First-principles data

At the PBEsol level, the point defect In_Sn (7-fold site) in Ru₃Sn₇ intermetallic [Im3̄m] (1 in 28) (remark: doubtful) shows a substitution energy of 0.66 eV.
At the SevenNet-l3i5 (machine-learned potential) level, the (100) surface of MgHg2Se3 [Imm2] (10.8 Å film) shows a γ_surf of 0.23 J/m2.
According to r2SCAN, the (001) surface of TaPt [Cmcm] (13.4 Å film) has a DOS within ~0.2 eV of EF of 0.707 states/eV per atom.
At the optB88-vdW level, a nanosheet of CI₂Y₂ [P3̄m1] (2 layers) shows a direction-averaged hole mass mh (harmonic mean) of 0.352 m0.
According to HSE06, the neutral point defect Rhᵢ in Ba₅Rh₂Au intermetallic [Fmmm] (32-atom cell, from the pure elements) (remark: doubtful: it includes the strain energy of another functional's geometry) has an E_form of 0.32 eV.
At the PBEsol level, the neutral point defect Fe_Pt (next to 5 Ni and 8 Pt) in FePtNi intermetallic [P4mm] (24-atom cell) shows a DOS within ~0.4 eV of EF of 1.135 states/eV per atom, a spin polarization P close to the Fermi level of -43.11 %, a net spin magnetisation per cell of 32.38 μ_B and a largest on-site spin moment of 3.139 μ_B.
At the r2SCAN+D3(BJ)-ATM level, the (010) surface plane of strontium vanadium oxide (SrVO₃) [P2₁/m] (4.0 Å film) shows an electron affinity of 1.91 eV.
At the r2SCAN level, the point defect Nb_Zr in titanium zirconium carbide (Ti₄Zr₂C₅) [C2/m] (1 in 6) shows a DOS within ~0.4 eV of EF of 0.455 states/eV per atom.
At the HSE06 level, the (100) surface plane of cesium lithium cadmium telluride (CsLiCdTe₂) [I4̄m2] (11.5 Å film) shows a VBM depth below vacuum of 4.91 eV.
At the HLE17 level, yttrium scandium arsenide (Y₂ScAs₂) [P4/mbm] shows a DOS within ~0.4 eV of EF of 0.841 states/eV per atom.
Experiment gives undoped TiCu3O4 (phase not stated) an optical gap of 2.15 eV ((Ahν)^1/2 plot, UV-Vis DRS Tauc plot). According to optB88-vdW, the neutral point defect V_Cu (site 3 of 3) in titanium copper oxide (TiCu₃O₄) [P2/m] (32-atom cell) (remark: doubtful: the moment doesn't fit the electron count, so bands are partly filled on this k-mesh) has a calculated largest gap near EF of 0.383 eV and a calculated energy separation between the highest filled and lowest empty states of 0.000 eV.
At the PBEsol level, the (010) surface of Zr3CoBi [P21/m] (7.9 Å film) shows a DOS within ~0.2 eV of EF of 1.091 states/eV per atom.
At the r2SCAN level, the (112̄0) surface plane of vanadium gallium oxide (VGaO₂) [R3̄m] (5.5 Å film) shows a DOS within ~0.2 eV of EF of 0.271 states/eV per atom.
At the r2SCAN+SOC level, the neutral point defect Sᵢ in Nb₄S₂Se₂Ta [C2/m] (27-atom cell) shows a DOS within ~0.4 eV of EF of 0.471 states/eV per atom.
According to SCAN+rVV10, the (110) surface plane of Zr₂NbAu intermetallic [P4/mmm] (9.7 Å film) has a WF of 4.18 eV.
According to BEEF-vdW, the neutral point defect V_Te in a sheet of AsSiTe₂Ti₂ (24-atom cell) has a DOS within ~0.4 eV of EF of 0.501 states/eV per atom.
According to LDA, the (010) surface plane of Rh₅Sn intermetallic [C2/m] (3.9 Å film) has a WF of 5.29 eV.
According to r2SCAN, MgCd3B8 [P6/mmm] has a density of 5.779 g/cm3, a nearest-neighbor distance averaged over all atoms of 2.075 Å, an a-axis length of 6.261 Å, a length of lattice vector c of 3.793 Å, a mean interatomic distance between magnesium and its 12 nearest neighbouring atoms of 2.614 Å and a mean interatomic distance between cadmium and its 12 nearest neighbouring atoms of 2.622 Å.
According to HSE06, the Cd₃Mg₂S₄Te (112̄0) surface [R3m] (6.3 Å film) has a calculated band-gap energy of 2.69 eV.
At the BEEF-vdW level, the neutral point defect Nb_In in Nb₂Ru₃In intermetallic [P4/mmm] (24-atom cell) shows a DOS within ~0.4 eV of EF of 1.066 states/eV per atom.
At the HSE06 level, ZrCuGa [F-43m] shows a DOS within ~0.4 eV of EF of 0.154 states/eV per atom.
According to EAM (force field), CoPtCu₂ intermetallic [I4̄m2] has a modulus of rigidity (Hill average) of 54.10 GPa, an E_VRH of 146.8 GPa, a C11 of 202.3 GPa, a C12 of 142.2 GPa, a C13 of 159.0 GPa and a C33 of 222.1 GPa.
At the HSE06 level, the neutral point defect V_Cd (site 2 of 2) in Cd₄GeO₁₆Sn₅ [P1̄] (26-atom cell) shows a calculated largest gap near EF of 1.698 eV, a calculated energy separation between the highest filled and lowest empty states of 1.698 eV, a net spin magnetisation per cell of 2 μ_B and a largest on-site spin moment of 0.852 μ_B.
According to PET-MAD-S 1.6 (machine-learned potential), a neutral Y-on-Mo antisite in Chevrel-phase YMo6S8 [R-3] (30-atom cell, from the pure elements) has an E_form of -0.99 eV.
At the r2SCAN+rVV10 level, the neutral point defect V_Al in TiCoAl intermetallic [Cmcm] (36-atom cell) shows a DOS within ~0.4 eV of EF of 0.764 states/eV per atom.
At the vdW-DF3-opt2 level, a neutral H interstitial in Ti4Nb3Pt2 [P-3m1] (36-atom cell, from the pure elements) (remark: doubtful: it includes the strain energy of another functional's geometry) shows an E_form of -0.29 eV.
According to r2SCAN-L, the point defect P_B in magnesium boride (Mg₂B) [C2/m] (1 in 18) has a DOS within ~0.4 eV of EF of 0.294 states/eV per atom.
At the r2SCAN level, the (110) surface plane of Y₃PdZn₂ intermetallic [P4/mmm] (9.9 Å film) shows a DOS within ~0.2 eV of EF of 0.794 states/eV per atom.
At the r2SCAN level, Cl substituting for F in elpasolite-type K2LiFeF6 [Fm-3m] (1 in 24) shows a net spin magnetisation per cell of 20 μ_B and a largest on-site spin moment of 4.161 μ_B.
According to LDA, the (110) surface of IrGe2 [Fm-3m] (8.4 Å film) has a DOS within ~0.2 eV of EF of 0.529 states/eV per atom.
At the PBEsol level, Zr2TiC3 [I4/mmm] shows a DOS within ~0.4 eV of EF of 0.157 states/eV per atom.
According to r2SCAN+D3(BJ)-ATM, tantalum titanium oxide (TaTi₂O₆) [P4₂/mnm] has a formation energy from the elements of -3.24 eV/atom.